First-principles data

With PET-OMat-S (machine-learned potential), we obtain for rutile titanium dioxide ((110) biaxial strain, ε = +1.2%) an energy relative to the unstrained cell of 5.354 meV/atom and a mean in-plane stress, positive in tension of 6.481 GPa.

Calculations on CdSiAs2 (cadmium silicon arsenide) [R3m] ((0001) biaxial strain, ε = +2.4%) with PET-MAD-S 1.6 (machine-learned potential) yield an energy relative to the unstrained cell of 10.10 meV/atom and a mean in-plane stress, positive in tension of 2.623 GPa.

Calculations on AlTaO4 (aluminum tantalate) [Cmmm] (+2% biaxial strain in (100), no Poisson relaxation) with DFT-PBEsol yield an energy relative to the unstrained cell of 15.03 meV/atom and a mean in-plane stress, positive in tension of 11.01 GPa.

With DFT-PBEsol, we obtain for ordered In0.5Ga0.5P0.75As0.25 [R3m] (uniaxially strained by -1.5% along [0001]) an energy relative to the unstrained cell of 2.176 meV/atom and a uniaxial stress, positive in tension of -1.917 GPa.

With PET-OMat-S (machine-learned potential), we obtain for Sn2GeC [P-4m2] ((001) biaxial strain, ε = +1%) an energy relative to the unstrained cell of 1.440 meV/atom and a mean in-plane stress, positive in tension of 1.056 GPa.

Calculations on rock-salt sodium fluoride [Fm-3m] (+1.5% biaxial strain in (111), no Poisson relaxation) with PET-OMat-S (machine-learned potential) yield an energy relative to the unstrained cell of 1.903 meV/atom and a mean in-plane stress, positive in tension of 1.514 GPa.

With PBE+D3, we obtain for InBP2 [R3m] ((0001) biaxial strain, ε = +2%) an energy relative to the unstrained cell of 6.139 meV/atom and a mean in-plane stress, positive in tension of 2.775 GPa.

Calculations on BiS2 (bismuth disulfide) [C2/m] ((001) biaxial strain, ε = -2%) with PBE+D3 yield an energy relative to the unstrained cell of 7.289 meV/atom and a mean in-plane stress, positive in tension of -2.410 GPa.